Compound, System, Theory, Remark, Average effective coordination number of La, Mean bond distance of La to its bonded neighbours [Å], Average effective coordination number of Hf, Mean bond distance of Hf to its bonded neighbours [Å], Average effective coordination number of O, Mean bond distance of O to its bonded neighbours [Å]
tetragonal (P42/nmc) HfO2 with La on 6.25% of the cation sites and compensating vacancies on 1.56% of the O sites, "clamped to the polar phase's (111) plane at +3% biaxial strain, in its own lowest orientation, one quasi-random Hf30La2O63 cell", r2SCAN+rVV10, "the tetragonal cell is distorted, and is tetragonal only on average", 7.6, 2.434, 6.4, 2.126, 3.2, 2.136